{"formula": "amorphous indium gallium zinc oxide (In:Ga:Zn = 1:2:1 in atomic ratio) with interstitial chlorine", "case": "at a site where it relaxes in charge state -1 to a chloride ion with one Cl–Ga bond of 2.32 Å and two Cl–Zn bonds of 2.70 and 2.79 Å, Fermi level at the CBM, relative to ½Cl2", "xc": "HSE06", "remark": "a learned potential made the glass; not checked against measurements; one site in one model", "formation energy in charge state -1 [eV]": -0.60}
{"formula": "surface reaction C2H6_ads → C2H5_ads + H_ads on single-crystal Cu(111)", "xc": "rev-vdW-DF2", "remark": "this method missed its lab check", "reaction barrier measured from the adsorbed reactant [eV]": 1.45, "transition-state energy relative to the gas-phase reactant [eV]": 1.24}
{"formula": "Pt–Pb pair (neutral atoms, isolated)", "case": "lowest state found, referenced to the free atoms", "xc": "scalar-relativistic r2SCAN", "remark": "not checked against measurements; lacks spin-orbit coupling, which matters here", "pair interaction energy at an interatomic distance of 1.2 Å [eV]": 159.8, "pair interaction energy at an interatomic distance of 1.3 Å [eV]": 103.5, "pair interaction energy at an interatomic distance of 1.4 Å [eV]": 66.76, "pair interaction energy at an interatomic distance of 1.5 Å [eV]": 42.07, "pair interaction energy at an interatomic distance of 1.6 Å [eV]": 25.24, "pair interaction energy at an interatomic distance of 1.8 Å [eV]": 6.899}
{"formula": "self-trapped holes (a peroxide at charge +2) in amorphous In-Zn oxide (In:Zn = 2:1)", "case": "on atoms within a few Å of an O site at the top of the valence band, originally bonded to Zn at 1.89 Å, Zn at 1.90 Å, Zn at 1.94 Å, Zn at 2.02 Å", "xc": "HSE06", "remark": "a learned potential made the glass; not checked against measurements, and a related check on crystals missed; a single hole may be bound too weakly; one site in one model; includes a lasting rearrangement of the glass; a lower form of another sort isn't counted", "effective Hubbard correlation energy U of the defect [eV]": -1.16}
{"formula": "diamond-cubic germanium", "sg": "Fd-3m, #227", "case": "phosphorus–boron complex (P_{Ge}–B_{Ge}), at the measured lattice, charge 0, atom: B with 1 P at 2.06 Å and 3 Ge at 2.17 Å, part of the defect", "xc": "r2SCAN ΔSCF", "remark": "such values missed their lab check, which had only other elements; one k-point can split like atoms by about 0.3 eV", "B 1s core-level shift with respect to B_Ge in the -1 charge state [eV]": 0.68, "initial-state B 1s binding-energy shift with respect to the B_Ge defect with charge -1 [eV]": 0.64, "final-state contribution to the B 1s core-level shift relative to B on the Ge site in charge state -1 [eV]": 0.04}
{"formula": "single Ru atom adsorbed at the B step edge (triangular microfacet) of Pt(111)", "xc": "transition-state theory on RPBE with PBEsol's prefactor", "remark": "the same calculation in r2SCAN+rVV10 missed its lab check on barriers", "k_edge per path for hopping along the step foot (T = 25 °C) [s⁻¹]": 940, "k_edge per path for hopping along the step foot (T = 100 °C) [s⁻¹]": 71000, "k_edge per path for hopping along the step foot (T = 250 °C) [s⁻¹]": 9.9e+06, "k_edge per path for hopping along the step foot (T = 400 °C) [s⁻¹]": 1.5e+08}
{"formula": "the reaction MoO2Br2* + AlH2* → AlH2Br* + MoO2Br* on Mo(110)", "xc": "harmonic transition-state theory on optB88-vdW//rev-vdW-DF2", "remark": "the same calculation in rev-vdW-DF2 missed its lab check on barriers; only an estimate, as no saddle converged", "log10 of the forward rate coefficient in s⁻¹ per surface site at 200 °C, for unit coverages of the reactants": 4.4, "log10 of the forward rate coefficient in s⁻¹ per surface site at 300 °C, for unit coverages of the reactants": 5.8, "log10 of the forward rate coefficient in s⁻¹ per surface site at 400 °C, for unit coverages of the reactants": 6.7, "log10(k_rev/s⁻¹) at 300 °C, per site at unit coverages": 7.4}
{"formula": "SiHOC(CH3)(CHC(CH3)(O))* → acac* + SiH* on the Si-terminated (011) surface of MnP-type RhSi (b < a < c)", "case": "acac: acetylacetonate", "xc": "harmonic transition-state theory on optB88-vdW//rev-vdW-DF2", "remark": "the same calculation in rev-vdW-DF2 missed its lab check on barriers", "log₁₀ of the forward rate constant kf (s⁻¹) at 200 °C": -0.2, "log₁₀ of the forward rate constant kf (s⁻¹) at 300 °C": 2.4, "log₁₀ of the forward rate constant kf (s⁻¹) at 400 °C": 4.3, "log10(k_rev/s⁻¹) at 300 °C, per site at unit coverages": 11.5}
{"formula": "orthorhombic hafnium disilicide (HfSi2)", "sg": "Cmcm, #63", "case": "slip by [001] on (010), cut between planes with d = 1.55 Å, axes chosen so that b > a > c", "xc": "RPBE on r2SCAN geometries", "remark": "not checked against measurements", "unstable stacking energy, atoms relaxed only perpendicular to the fault plane [mJ/m²]": 1775}
{"formula": "Mo–Pt pair (neutral atoms, isolated)", "case": "in the lowest electronic state located", "xc": "scalar-relativistic r2SCAN", "highest occupied molecular orbital energy at a separation of 0.35 Å [eV]": -3.35, "highest occupied molecular orbital energy at a separation of 0.4 Å [eV]": -3.04, "highest occupied molecular orbital energy at a separation of 0.45 Å [eV]": -2.58, "highest occupied molecular orbital energy at a separation of 0.5 Å [eV]": -3.04, "highest occupied molecular orbital energy at a separation of 0.6 Å [eV]": -3.25, "highest occupied molecular orbital energy at a separation of 0.7 Å [eV]": -3.95}
{"formula": "amorphous In-Zn-O with In:Zn = 1:3", "case": "Zn atom (neighbours O at 1.96, 1.99 and 2.01 Å; H at 1.78 Å; nearest metal Zn at 2.80 Å; 1.78 Å from the defect) at an O vacancy holding one H (charge +1; as H on metal; the missing O was bonded to 1 In and 3 Zn; nearest metals In at 1.9 Å, Zn at 2.0 Å, Zn at 2.0 Å, Zn at 2.3 Å and Zn at 3.4 Å)", "xc": "r²SCAN", "remark": "not checked against measurements; a learned potential made the glass; includes a lasting rearrangement of the glass; without the cell's charged background, about 0.2 eV higher per unit of positive charge; with the core hole its sign may differ", "initial-state Zn 1s binding energy relative to the average for zinc in the defect-free film [eV]": 0.56, "Zn 1s binding energy shift in the initial-state approximation, relative to the same atom without the defect [eV]": 0.56}
{"formula": "first transition state in the aqueous oxidation of the Si-H bond of SiH(GeH3)2-H (a cluster model of SiGe) by H2O2", "case": "3 further explicit waters, etchant at 1 mol/L, multistep oxidation; at this point: Si-O forms and 2 H transfers", "xc": "ωB97M-V/SMD//B3LYP-D4", "Si-H Wiberg bond order (bond to the leaving group)": 0.91, "q_IAO(central Si) [e]": 0.54, "IAO atomic charge on the departing H atom [e]": -0.17, "WBI of the forming Si–O bond": 0.33}
{"formula": "Rh Σ5 (001) twist GB (fcc) with Cl", "case": "one solute per 0.72 nm² of boundary area", "xc": "r²SCAN", "remark": "only its sign was checked against measurements", "Δ(2γ_int) per solute atom in the Rice-Wang model, solute in the as-cleaved position (negative = embrittling) [eV]": -3.27, "W_sep(segregated) − W_sep(clean), as-cleaved solute position [J/m²]": -0.73}
{"formula": "gaseous PtCl3⁻", "case": "singlet, anion of: platinum trichloride", "xc": "PBE0-D3(BJ)//ωB97X-D3(BJ)", "S–T gap E_triplet − E_singlet (without ZPVE) [eV]": 0.33}
{"formula": "oxidation of the Si–Ge bond in the SiGe cluster model SiH(SiH3)2-GeH3 by H2O2 in aqueous solution", "case": "explicit solvation by 3 extra waters, 1 molar etchant, oxidation in more than one elementary step", "xc": "LC-ωPBE-D3(BJ)/SMD//B3LYP-D4", "remark": "this method missed its lab check", "reactant-complex free energy at 25 °C, referenced to the free reactants [kJ/mol]": 31.6, "ΔGIM relative to the sum of the isolated reactants (adduct intermediate, T = 25 °C) [kJ/mol]": 114.5, "Gibbs energy of the second transition state relative to the separated reactants (Ge-O forms, Si-Ge breaks, O-O breaks and 2 H transfers, 25 °C) [kJ/mol]": 155.3, "G_rel of the product complex (25 °C, reference: infinitely separated reactants) [kJ/mol]": -374.8}
{"formula": "amorphous In-Ga-O with In:Ga = 3:1", "case": "O atom (neighbours Ga at 1.81 Å (which has 3 O), In at 2.11 Å (5 O), In at 2.15 Å (6 O); 2.98 Å from the defect) at an O vacancy (charge +1; the missing O was bonded to 2 In and 2 Ga; nearest metals Ga at 1.8 Å, Ga at 2.2 Å, In at 2.5 Å, In at 2.6 Å and In at 3.6 Å)", "xc": "LAK on r2SCAN geometries", "remark": "not checked against measurements; a learned potential made the glass; it may ionize in a larger cell; this form is never the stable one in HSE06", "contact hyperfine parameter for O-17 [MHz]": -64.5, "smallest-magnitude ¹⁷O A-tensor principal component [MHz]": -55.4, "principal ¹⁷O hyperfine coupling constant of intermediate magnitude [MHz]": -55.6, "principal ¹⁷O hyperfine coupling constant of largest magnitude [MHz]": -82.6}
{"formula": "amorphous In-Ga-Zn-O (In:Ga:Zn = 4:2:3)", "case": "O atom (neighbours Zn at 1.98 Å (which has 4 O), Zn at 2.01 Å (5 O), In at 2.13 Å (5 O), In at 2.24 Å (5 O); 2.95 Å from the defect) at an O vacancy (charge +1; the missing O was bonded to 4 In; nearest metals In at 2.2 Å, In at 2.3 Å, In at 2.4 Å, In at 2.5 Å and In at 3.2 Å)", "xc": "r²SCAN", "remark": "a learned potential made the glass; it may ionize in a larger cell; this form is never the stable one in HSE06", "s contribution to the local spin moment in the PAW sphere [electrons]": 0.005, "np↑ − np↓ within the atomic PAW sphere [electrons]": 0.033}
{"formula": "reaction of [Zn(H2O)6]²⁺ with C2H2O2S²⁻ in water to give [Zn(C2H2O2S)(H2O)4] and 2 H2O", "case": "ligand, in any protonation state: thioglycolate", "xc": "PBE0-D3(BJ)/SMD//B3LYP-D4 with 12 explicit outer waters", "remark": "the same calculation in ωB97M-V/SMD missed its lab check; the method's mean absolute error on like measurements is 2.2 log units", "log stability constant (log₁₀ K) at 25 °C": 10.7}
{"formula": "low-cristobalite SiO2(101) with 4.9 single silanol groups per square nanometre", "case": "reaction O-HfCl3* + MeOH → O-HfCl2(OMe)* + HCl (co-reactant's ligand exchange; following O-H* + HfCl4 → O-HfCl3* + HCl; the grafted Hf is bonded to one O and one OH of the surface), surface supercell of 1.63 nm²", "xc": "transition-state theory on rev-vdW-DF2//r2SCAN+rVV10", "remark": "r2SCAN+rVV10 missed its lab check on barriers; the products lie above the transition state", "log k (base 10, s⁻¹) referenced to the adsorbed state, T = 400 °C": 6.3}
{"formula": "oxygen vacancy in a metal-insulator-metal structure with amorphous Al2O3 and Pt(111) electrodes", "case": "interface #1, 3.2 Å from the electrode's outermost atomic layer, in amorphous Al2O3, CN = 3 (Al), 9.9×10¹³/cm²", "xc": "r²SCAN", "remark": "one site in one model; the defect moves or rebonds away from this site; includes a wider rearrangement of the stack; not checked against measurements", "defect formation energy at the electrode Fermi level, referenced to O2 molecules [eV]": 2.94, "ΔE_scav for O from this site to an interstitial position in the bulk-like part of the electrode (< 0 favourable) [eV]": 3.82, "E(O moved to nearer interface) − E(O at this site) [eV]": 1.95}
{"formula": "clean (0001) face of Al2O3 in the alpha phase", "case": "surface O atom (bonded to 2 Al, and to Si of the adsorbate; 0.2 Å above the adsorbate-free surface's top heavy atom) beside intact adsorbed SiH2(NEt2)2, areal coverage of 0.73 per square nanometer", "xc": "r2SCAN ΔSCF on r2SCAN+rVV10 geometries", "remark": "its lab check passed, but had no case like this; partly dissociated, with a bond stretched by over 18%", "binding energy Eb of the oxygen 1s level with respect to the vacuum level of the surface without adsorbates (calibrated to one measured line) [eV]": 536.74, "O 1s chemical shift referenced to the substrate's own O 1s line [eV]": 1.40, "initial-state component of the O 1s binding energy shift with respect to the substrate line [eV]": 1.36, "O 1s final-state shift vs. the substrate line [eV]": 0.04}
{"formula": "Zn–Xe pair (neutral atoms, isolated)", "case": "lowest state found, E_int/Vnn, with Vnn the nuclear repulsion energy", "xc": "scalar-relativistic r2SCAN", "remark": "not checked against measurements", "screening function χ at an internuclear separation of 0.3 Å": 0.125, "screening function χ at an internuclear separation of 0.35 Å": 0.0982, "screening function χ at an internuclear separation of 0.4 Å": 0.0790, "screening function χ at an internuclear separation of 0.45 Å": 0.0627, "screening function χ at an internuclear separation of 0.5 Å": 0.0499, "screening function χ at an internuclear separation of 0.6 Å": 0.0332}
{"formula": "amorphous In-Ga oxide (In:Ga = 1:1)", "case": "O atom (bonded to 1 In and 2 Ga; 3.12 Å from the defect) at interstitial H (charge -1; as H on metal; nearest metals Ga at 1.5 Å, In at 1.9 Å, In at 3.1 Å, Ga at 3.2 Å and Ga at 3.2 Å)", "xc": "r²SCAN", "remark": "such values missed their lab check; a learned potential made the glass; usually not the lowest form at this charge; the sign means little, as η is near 1", "nuclear quadrupole coupling constant C_Q of ¹⁷O [MHz]": 4.49, "quadrupolar asymmetry": 0.98}
{"formula": "P on the Mo site at the coincidence interface between tetragonal MoSi2(110) and Ti-terminated TiN(111)", "case": "A = 0.71 nm² per solute, coincidence lattice of 4:9 surface meshes, azimuthal rotation 0.1°, TiN strained by 0.9% and 0.6%", "xc": "r²SCAN", "remark": "this method missed its lab check; an idealized interface, with no sites tried inside the TiN; the conductor would break within itself first", "solute-induced change in the work of separation per solute atom in the Rice-Wang model, solute on the TiN side after fracture (negative = embrittling) [eV]": -2.54, "change in work of separation per unit area, solute on the TiN fracture surface [J/m²]": -0.57}